Calculated properties

| formula | symmetry | functional | result |
|---|---|---|---|
| ZrTiC | C2/m | r2SCAN | electrons per atom (filled shells, Zr 4d) 3.0; band centre from the Fermi level (filled shells, Zr 4d) -2.27 eV; electrons per atom (filled shells, Ti 3d) 2.7; band centre from the Fermi level (filled shells, Ti 3d) -2.05 eV; electrons per atom (filled shells, C 2p) 3.3; band centre from the Fermi level (filled shells, C 2p) -3.49 eV |
| Pd8AgGa2 intermetallic | C2/m, #12 | r2SCAN | colour CIELAB (L*) 81; colour CIELAB (a*) 1; colour CIELAB (b*) 4; colour CIELAB (C*) 4 |
| cobalt silicide Co5Si | C2/m, #12 | r2SCAN | elastic constant (C44) 157 GPa; elastic constant (C55) 119 GPa; elastic constant (C66) 162 GPa; elastic constant (C15) -49.8 GPa; elastic constant (C25) -1.5 GPa; elastic constant (C35) 48.1 GPa |
| Ca5AgZn4 intermetallic | P4/mmm, #123 | r2SCAN | width of hyperbolic range 0.00 eV; mean interband ε2 from 800 to 2500 nm 13 |
| C10H7N3O | P-1, #2 | r²SCAN + SOC | valence spin splitting 0.00 meV; valence spin splitting coefficient α 0.00 eV Å; conduction spin splitting 0.00 meV; conduction spin splitting coefficient α 0.00 eV Å |
| calcium hafnium tungsten oxide CaHfWO6 | P-31c, #163 | r2SCAN | electron density of states mass 2.7 m_e; effective density of conduction states at 300 K 1.1e+20 per cm³; distance to the next conduction band 0.03 eV; hole mass 4.8 m_e; hole density of states mass 10 m_e; effective density of valence states at 300 K 8.5e+20 per cm³ |
| C8H7CuIN3 | P-1, #2 | r²SCAN+rVV10 | mean Bader basin volume (Cu) 14.9 Å³; mean Bader basin volume (C) 9.7 Å³; mean Bader basin volume (N) 13.3 Å³; mean Bader basin volume (H) 6.0 Å³; mean Bader basin volume (I) 47.8 Å³ |
| yttrium palladium fluoride YPdF5 | P-1, #2 | r2SCAN | elastic constant (C44) 28.8 GPa; elastic constant (C55) 20.3 GPa; elastic constant (C66) 6.9 GPa; elastic constant (C14) 6.5 GPa; elastic constant (C15) -5.4 GPa; elastic constant (C16) -0.4 GPa |